First-principles data

HSE06 on r²SCAN geometries run on amorphous indium zinc oxide with an atomic In:Zn ratio of 1:3, Zn atom (bonded to 4 O; 2.68 Å from the defect) at an O vacancy holding two H (charge 0; as two H on metals; the missing O was bonded to 4 Zn; nearest metals Zn at 1.7 Å, Zn at 2.0 Å, Zn at 2.5 Å, Zn at 3.1 Å and Zn at 3.4 Å) (remark: such values missed their lab check; a learned potential made the glass; includes a lasting rearrangement of the glass) finished: C_Q (e²qQ/h) of ⁶⁷Zn = -20.3 MHz
LAK on r²SCAN geometries run on a-InGaZnO (In:Ga:Zn = 3:2:1), Zn atom (bonded to 3 O and 1 H; to 4 O without the defect; 1.82 Å from the defect) at an O vacancy holding two H (charge +2; as one H on metal and a hydroxyl; the missing O was bonded to 2 In, 1 Ga and 1 Zn; nearest metals Zn at 1.8 Å, Ga at 1.9 Å, In at 2.8 Å, In at 2.8 Å and In at 3.2 Å) (remark: such values missed their lab check; a learned potential made the glass) finished: C_Q (e²qQ/h) of ⁶⁷Zn = 22.9 MHz
HSE06 on r²SCAN geometries run on amorphous Ga-Zn oxide (Ga:Zn = 1:2), Zn atom (with a share of the trapped electrons; neighbours O at 1.99, 2.02 and 2.03 Å; nearest metal Zn at 2.61 Å; 1.51 Å from the defect) at an O vacancy (charge 0; the missing O was bonded to 4 Zn; nearest metals Zn at 1.5 Å, Zn at 1.6 Å, Zn at 1.9 Å, Zn at 2.2 Å and Zn at 3.1 Å) (remark: such values missed their lab check; a learned potential made the glass) finished: C_Q (e²qQ/h) of ⁶⁷Zn = 16.9 MHz, asymmetry ηQ of the quadrupole coupling tensor = 0.72
HSE06 on r²SCAN geometries run on a-InGaZnO (In:Ga:Zn = 1:3:2), Zn atom (bonded to 4 O; 3.50 Å from the defect) (the higher in coupling of 2 such) at an O vacancy with one H 3.8 Å away (charge -1; as H on metal; the missing O was bonded to 3 Ga; the metals nearest to the vacant site are Ga at 1.4 Å, In at 2.1 Å, Zn at 2.4 Å, Ga at 3.3 Å and Ga at 3.4 Å) (remark: such values missed their lab check; a learned potential made the glass; metals trap two of the electrons, and in HSE06 such forms are almost never as stable as charge +1; the sign means little, as η is near 1) finished: C_Q (e²qQ/h) of ⁶⁷Zn = 30.2 MHz
HSE06 on r²SCAN geometries run on a-InGaZnO (In:Ga:Zn = 2:1:3), Zn atom (bonded to 4 O; 3.46 Å from the defect) at an O vacancy holding one H (charge +1; as H on metal; the missing O was bonded to 1 In, 1 Ga and 2 Zn; nearest metals Zn at 1.8 Å, Zn at 1.9 Å, In at 2.2 Å, Ga at 2.3 Å and Zn at 3.4 Å) (remark: such values missed their lab check; a learned potential made the glass) finished: C_Q (e²qQ/h) of ⁶⁷Zn = 23.9 MHz
HSE06 on r²SCAN geometries run on amorphous indium zinc oxide with an atomic In:Zn ratio of 5:1, Zn atom (bonded to 4 O; 2.36 Å from the defect) at two interstitial H from a split H2 (charge 0; as one H on metal and a hydroxyl; the metals nearest to either H are In at 1.8 Å, Zn at 2.3 Å, Zn at 2.4 Å, In at 2.8 Å and In at 2.8 Å) (remark: such values missed their lab check; a learned potential made the glass) finished: C_Q (e²qQ/h) of ⁶⁷Zn = -30.0 MHz
r2SCAN run on amorphous gallium zinc oxide with an atomic Ga:Zn ratio of 2:1, Zn atom (bonded to 4 O; 3.13 Å from the defect) at an O vacancy holding two H (charge +2; as one H on metal and a hydroxyl; the missing O was bonded to 2 Ga and 1 Zn; nearest metals Ga at 1.8 Å, Ga at 1.9 Å, Zn at 3.2 Å, Ga at 3.4 Å and Ga at 3.5 Å) (remark: such values missed their lab check; a learned potential made the glass) finished: C_Q (e²qQ/h) of ⁶⁷Zn = -13.5 MHz, asymmetry ηQ of the quadrupole coupling tensor = 0.77
r2SCAN run on amorphous Ga-Zn oxide (Ga:Zn = 1:1), Zn atom (bonded to 4 O; 2.95 Å from the defect) at an O vacancy (charge +2; the missing O was bonded to 2 Ga and 1 Zn; nearest metals Zn at 2.5 Å, Ga at 2.9 Å, Ga at 2.9 Å, Zn at 2.9 Å and Ga at 3.1 Å) (remark: such values missed their lab check; a learned potential made the glass; includes a lasting rearrangement of the glass; the sign means little, as η is near 1) finished: C_Q (e²qQ/h) of ⁶⁷Zn = 24.0 MHz, asymmetry ηQ of the quadrupole coupling tensor = 0.99
r2SCAN run on a-InGaZnO (In:Ga:Zn = 2:1:1), Zn atom (bonded to 4 O; 3.75 Å from the defect) at interstitial H (charge +1; as a hydroxyl; nearest metals Ga at 2.4 Å, Ga at 2.6 Å, Ga at 2.8 Å, In at 3.1 Å and Zn at 3.1 Å) (remark: such values missed their lab check; a learned potential made the glass) finished: C_Q (e²qQ/h) of ⁶⁷Zn = 29.3 MHz, asymmetry ηQ of the quadrupole coupling tensor = 0.16
LAK on r²SCAN geometries run on amorphous indium zinc oxide with an atomic In:Zn ratio of 1:2, Zn atom (bonded to 4 O; 3.79 Å from the defect) at an O vacancy (charge +2; the missing O was bonded to 1 In and 3 Zn; nearest metals Zn at 2.0 Å, Zn at 2.1 Å, Zn at 2.5 Å, In at 2.8 Å and In at 2.9 Å) (remark: such values missed their lab check; a learned potential made the glass; includes a lasting rearrangement of the glass) finished: C_Q (e²qQ/h) of ⁶⁷Zn = -18.4 MHz
r2SCAN run on a-InGaZnO (In:Ga:Zn = 2:1:2), Zn atom (bonded to 4 O; 2.64 Å from the defect) at an O vacancy holding two H (charge +2; as one H on metal and a hydroxyl; the missing O was bonded to 2 In and 1 Zn; nearest metals In at 1.8 Å, Zn at 2.5 Å, Zn at 2.7 Å, In at 2.8 Å and Zn at 3.2 Å) (remark: such values missed their lab check; a learned potential made the glass; the structure isn't a minimum in HSE06; includes a lasting rearrangement of the glass) finished: C_Q (e²qQ/h) of ⁶⁷Zn = -25.0 MHz, asymmetry ηQ of the quadrupole coupling tensor = 0.18
r2SCAN run on amorphous indium zinc oxide with an atomic In:Zn ratio of 2:1, Zn atom (bonded to 5 O; to 4 O without the defect; 1.53 Å from the defect) at an O vacancy (charge +2; the missing O was bonded to 2 In and 1 Zn; nearest metals Zn at 1.5 Å, In at 2.1 Å, Zn at 2.7 Å, In at 2.9 Å and Zn at 3.1 Å) (remark: such values missed their lab check; a learned potential made the glass) finished: C_Q (e²qQ/h) of ⁶⁷Zn = 22.9 MHz, asymmetry ηQ of the quadrupole coupling tensor = 0.11
r2SCAN run on amorphous indium zinc oxide with an atomic In:Zn ratio of 1:1, Zn atom (bonded to 4 O; 2.79 Å from the defect) at interstitial H (charge -1; as a hydroxyl; nearest metals Zn at 2.4 Å, Zn at 2.5 Å, Zn at 2.8 Å, Zn at 2.8 Å and Zn at 2.8 Å) (remark: such values missed their lab check; a learned potential made the glass; it may ionize in a larger cell; metals trap two of the electrons, and in HSE06 such forms are almost never as stable as charge +1) finished: C_Q (e²qQ/h) of ⁶⁷Zn = -16.2 MHz, asymmetry ηQ of the quadrupole coupling tensor = 0.47
r2SCAN run on a-InGaZnO (In:Ga:Zn = 2:3:1), Zn atom (bonded to 4 O at 1.96 to 2.09 Å), pristine, quenched model 7 (remark: such values missed their lab check; a learned potential made the glass) finished: C_Q (e²qQ/h) of ⁶⁷Zn = 10.2 MHz, asymmetry ηQ of the quadrupole coupling tensor = 0.47
r2SCAN run on a-InGaZnO (In:Ga:Zn = 3:1:1), Zn atom (bonded to 4 O; 3.73 Å from the defect) at an O vacancy with one H 3.9 Å away (charge -1; as H on metal; the missing O was bonded to 2 In and 1 Zn; the metals nearest to the vacant site are Ga at 1.1 Å, Zn at 1.8 Å, Zn at 2.0 Å, In at 3.3 Å and Zn at 3.4 Å) (remark: such values missed their lab check; a learned potential made the glass; it may ionize in a larger cell; metals trap two of the electrons, and in HSE06 such forms are almost never as stable as charge +1) finished: C_Q (e²qQ/h) of ⁶⁷Zn = -17.4 MHz, asymmetry ηQ of the quadrupole coupling tensor = 0.42
HSE06 on r²SCAN geometries run on amorphous gallium zinc oxide with an atomic Ga:Zn ratio of 1:5, Zn atom (with a share of the trapped electrons; neighbours O at 1.92, 1.99 and 2.26 Å; nearest metal Zn at 2.49 Å; 3.47 Å from the defect) at interstitial H (charge -1; as a hydroxyl; nearest metals Zn at 2.4 Å, Zn at 2.4 Å, Zn at 2.5 Å, Ga at 2.6 Å and Zn at 2.8 Å) (remark: such values missed their lab check; a learned potential made the glass; metals trap two of the electrons, and in HSE06 such forms are almost never as stable as charge +1) finished: C_Q (e²qQ/h) of ⁶⁷Zn = 33.0 MHz, asymmetry ηQ of the quadrupole coupling tensor = 0.36